According to r2SCAN, elemental ruthenium [Fm$\bar{3}$m, cubic] (in shear on (111) along [1-10], other stresses relaxed) (remark: this method missed its lab check; in r2SCAN an instability sets in before the peak) has an ideal shear strength (first peak of the true stress) of 26.6 GPa and a ratio of the ideal strength to the shear modulus of 0.174.
According to rev-vdW-DF2, SnSSe over SnSe$_{2}$ (Se, Sn and S planes from the bottom up) at the AbC AcB/AbC BaC midpoint stacking (sites lettered from the bottom, anions in capitals, strained to a common lattice) (remark: not checked against measurements) has an electrostatic potential step (vacuum above minus below) of -327.6 mV.
At the r²SCAN with HSE06 band edges level, interstitial Zn in rhombohedral LaAlO3 [R-3c] (remark: a lower state may be missing) shows a highest stable charge of 2 e and a lowest stable charge of -1 e.
According to r²SCAN+rVV10, gallium-doped, cation-deficient ZnO, hexagonal BN-like polymorph with planarity enforced, 4.17% dopant and 2.08% compensating vacancies on cation sites (stress-free, one quasi-random Zn45Ga2O48 cell) has a mean Bader charge of Zn of 1.31 e, a mean Bader charge of Ga of 1.94 e and a mean Bader charge of O of -1.31 e.
According to binary-encounter-Bethe (BEB) theory on G0W0 levels//ωB97X-D3(BJ), gaseous InMe2(Me-amd) (name: (N,N'-dimethylacetamidinato)dimethylindium) (remark: this method missed its lab check) has a peak total electron-impact ionization cross section of 27.4 Å².
At the HSE06 level, a vacancy of Si next to interstitial F in 4H-SiC [P63mc] (on the quasi-cubic site of Si, net spin 2 μB at charge -1 and 1 μB at charge -2) (remark: the spin is unsure; such values missed their lab check) shows an emission width at 0 K (hole capture at charge -2) of 0.34 eV.
According to r2SCAN, the Pb$_{Al}$ defect in rhombohedral aluminium trifluoride has a distance from the Pb atom to its nearest neighbour, F (charge +1) of 2.03 Å, a displacement of the Pb atom from the lattice site (charge +1) of 0.00 Å, a distance from the Pb atom to its nearest neighbour, F (charge 0) of 2.17 Å, a displacement of the Pb atom from the lattice site (charge 0) of 0.00 Å, a distance from the Pb atom to its nearest neighbour, F (charge -1) of 2.29 Å and a displacement of the Pb atom from the lattice site (charge -1) of 0.37 Å.
At the PBEsol level, the band of the Hf-Cl stretch of Cl bonded to Hf (mixed with the motion of the slab's own bonds; 2 modes per cell) at the reacting site after the step O-H* + HfCl4 → O-HfCl3* + HCl on OH-modified Si(111) with one Si–OH bond at every surface Si atom (1.2 nm² cell) (remark: an idealized termination; the product may have lower forms; less sure, as it couples to atoms that were held) shows a harmonic wavenumber (intensity-weighted mean) of 349 cm-1.
At the RPBE//r²SCAN+rVV10 level, the etch step *Al + *NH2 + HF(g) → *Al-F + NH3(g) (HF turning NH2 into NH3; once the site has reacted with 1 HF) on AlN(10$\bar{1}$0) with all outermost Al and N atoms singly capped by F and H respectively (0.93 nm² cell) (remark: not checked against measurements; a higher saddle may lie on the way; the saddle covers only a later part of the step; the saddle covers only part of the step) shows a reverse barrier (from the adsorbed products) of 1.48 eV.
According to LAK on r²SCAN geometries, an O atom (bonded to 3 In and 1 Zn; 3.46 Å from the defect) at interstitial H (charge -1; as H on metal; nearest metals In at 1.9 Å, In at 2.0 Å, Zn at 2.7 Å, In at 3.2 Å and In at 3.4 Å) in amorphous InZnO_x (In/Zn = 5/1) (remark: such values missed their lab check; a learned potential made the glass; usually not the lowest form at this charge) has a quadrupole coupling C_Q of ¹⁷O of 2.86 MHz.
According to r²SCAN+rVV10, a Cl atom (bonded to Al) of intact adsorbed AlMe2Cl on siloxane-terminated α-quartz SiO$_{2}$(0001) surface (coverage 0.70 per nm²) has a bond length Cl-Al of 2.14 Å and a height above the adsorbate-free surface's top heavy atom of 2.7 Å.
At the r2SCAN level, interstitial H near the interface of Si3N4 on the polar faces of Al0.25Ga0.75N (2.0 Å into the Al0.25Ga0.75N from interface 2, the N face, (000-1), of Al0.25Ga0.75N against Si3N4, bonded to 1 N at charge +1, bonded to 3 Al at charge -1) (remark: one site in one model; a metastable level in HSE06; the same calculation in HSE06 missed its lab check) shows a transition level above valence band of Al0.25Ga0.75N (0/-1) of 1.37 eV.
At the r2SCAN level, a Zn atom (bonded to 4 O; 3.17 Å from the defect) at interstitial H (charge -1; as a hydroxyl; nearest metals Zn at 2.6 Å, Zn at 2.7 Å, In at 2.7 Å, Ga at 3.0 Å and Zn at 3.2 Å) in amorphous mixed oxide of indium, gallium and zinc in the atomic proportions 2:1:2 (remark: not checked against measurements; a learned potential made the glass; it may ionize in a larger cell; metals trap two of the electrons, and in HSE06 such forms are almost never as stable as charge +1; includes a lasting rearrangement of the glass; without the cell's charged background, about 0.2 eV higher per unit of positive charge; with the core hole its sign may differ) shows an initial-state Zn 1s binding-energy shift (relative to its element's mean in the defect-free film) of -0.10 eV and an initial-state Zn 1s binding-energy shift (relative to the same atom without the defect) of 0.12 eV.
At the PBEsol on r²SCAN geometries level, Pd$_{i}$ diffusion in moly disilicide [I4/mmm, tetragonal] (remark: not checked against measurements) shows a migration barrier (within the (001) plane) of 3.04 eV and a upper bound on the migration barrier (in all three dimensions) of 3.64 eV.
At the HSE06-D3(BJ)//r²SCAN+rVV10 level, the ligand transfer F* + SiCl2(CH3)2 → Cl* + SiFCl(CH3)2, which hands Cl to the added Ga atom (originally bonded to 6 F) on GaF3(01-12) with one added GaF3 unit (2.01 nm² cell) (remark: r2SCAN+rVV10 missed its lab check on barriers; a bond has opened before the start, over an unknown barrier; a higher saddle may lie on the way; the barrier may be largely the molecule's release from another site) shows an activation barrier (from the adsorbed state) of 1.19 eV, a transition-state energy (relative to the separated reactants) of 0.24 eV and a reverse barrier (from the adsorbed products) of 0.60 eV.
At the optB88-vdW//rev-vdW-DF2 level, MoO$_{2}$F$_{2}$* → MoO$_{2}$F* + F* on Mo(110) precovered with 14.3 Zn/nm² (1.12 nm² cell) (remark: the same calculation in rev-vdW-DF2 missed its lab check on clean surfaces' barriers) shows an activation barrier from the adsorbed reactant of 0.55 eV, an energy of the transition state relative to the gas-phase reactant of -0.69 eV and an energy of the transition state less that on the clean surface, both relative to the gas of 2.97 eV.
At the r²SCAN ΔSCF on r²SCAN+rVV10 geometries level, a surface Si atom (bonded to F and 3 N; 1.7 Å below the adsorbate-free surface's top heavy atom) beside adsorbed atomic O on F- and NH-terminated amorphous Si$_{3}$N$_{4}$ (4.3 and 4.3 per nm², respectively) (coverage 0.86 per nm²) (remark: its lab check passed, but had no case like this; one small patch, and a learned potential made the glass; the surface is metastable, as it has a lower form; a bond of the surface opens) shows a core-level Si 2p3/2 binding energy (from the vacuum level of the adsorbate-free surface, calibrated to one measured line) of 107.54 eV, a core-level Si 2p3/2 binding-energy shift (relative to the substrate's own line) of 0.53 eV, an initial-state part of the Si 2p3/2 shift (relative to the substrate's own line) of -0.03 eV and a final-state (screening) part of the Si 2p3/2 shift (relative to the substrate's own line) of 0.56 eV.
According to ωB97X-D3(BJ), the gas-phase protolysis Sc(acac)3 + CH3OH → Sc(CH3O)(acac)2 + Hacac (Hacac: acetylacetone (enol), acac: acetylacetonate) has a Sc-O distance (reacting bond in the first reactant) of 2.09 Å, a Sc-O Mayer bond order (reacting bond in the first reactant) of 0.92, a Hirshfeld charge on the Sc in the first reactant of 0.54 e, a H-O distance (reacting bond in the second reactant) of 0.96 Å and a H-O Mayer bond order (reacting bond in the second reactant) of 0.98.
At the r2SCAN level, an O atom (bonded to 4 In; 3.06 Å from the defect) at an O vacancy holding one H (charge -1; as H on metal; the missing O was bonded to 2 In and 2 Zn; nearest metals In at 1.7 Å, In at 2.0 Å, Zn at 2.3 Å, Zn at 2.9 Å and Ga at 3.6 Å) in amorphous In-Ga-Zn oxide (In:Ga:Zn = 5:1:3) (remark: such values missed their lab check; a learned potential made the glass; it may ionize in a larger cell; metals trap two of the electrons, and in HSE06 such forms are almost never as stable as charge +1) shows a quadrupole coupling C_Q of ¹⁷O of -2.42 MHz and a field-gradient asymmetry η of 0.52.
According to rev-vdW-DF2, 2L In$_{2}$Te$_{3}$ (α-In$_{2}$Se$_{3}$ type, fourfold sides inward, AcBbA BcCaB) (sites lettered from the bottom, anions in capitals) (remark: not checked against measurements; a layer's own planes slip at some shifts, so it may keep its form only by symmetry) has a calculated band gap of 0.3 eV.
At the r2SCAN level, an O atom (bonded to 4 Zn; 2.80 Å from the defect) at an O vacancy holding one H (charge +1; as H on metal; the missing O was bonded to 1 In and 3 Zn; nearest metals Zn at 1.7 Å, Zn at 2.2 Å, In at 2.2 Å, Zn at 2.5 Å and Zn at 3.2 Å) in amorphous InZnO_x (In/Zn = 1/3) (remark: such values missed their lab check; a learned potential made the glass) shows a quadrupole coupling C_Q of ¹⁷O of -3.01 MHz and a field-gradient asymmetry η of 0.70.
According to LAK on r²SCAN geometries, an O atom (neighbours Ga at 1.95 Å (which has 4 O), Zn at 2.04 Å (4 O), In at 2.20 Å (5 O), In at 2.29 Å (7 O); 2.91 Å from the defect) at an O vacancy holding one H (charge -1; as H on metal; the missing O was bonded to 1 In, 1 Ga and 2 Zn; nearest metals Ga at 1.8 Å, Zn at 1.8 Å, In at 2.4 Å, Zn at 2.4 Å and Ga at 2.6 Å) in amorphous In-Ga-Zn oxide (In:Ga:Zn = 3:2:1) (remark: such values missed their lab check; a learned potential made the glass; it may ionize in a larger cell; metals trap two of the electrons, and in HSE06 such forms are almost never as stable as charge +1; the sign means little, as η is near 1) has a quadrupole coupling C_Q of ¹⁷O of 2.90 MHz and a field-gradient asymmetry η of 0.92.
According to ωB97M-V//r²SCAN+rVV10, the reaction In* + 3 F* + 2 iPrOH(g) → In vacancy + InF(OiPr)2(g) + 2 HF(g) at a top In atom (originally bonded to 6 F) on (01$\bar{1}$2) InF$_{3}$ (1.17 nm² cell) (remark: r2SCAN+rVV10 missed its lab check on which materials etch) has an overall reaction energy per atom removed of 5.35 eV.
According to r2SCAN, a nearest-neighbor Y$_{Hf}$–Mg$_{Hf}$ pair in monoclinic hafnium(IV) oxide [P2$_{1}$/c, monoclinic] (in its lowest form at each charge) (remark: the supercell may bias an open shell's anisotropy; not checked against measurements) has a lowest principal value of the elastic dipole (positive if it expands the crystal) (charge 0) of 3.7 eV, a middle principal value of the elastic dipole (positive if it expands the crystal) (charge 0) of 6.6 eV and a highest principal value of the elastic dipole (positive if it expands the crystal) (charge 0) of 14.5 eV.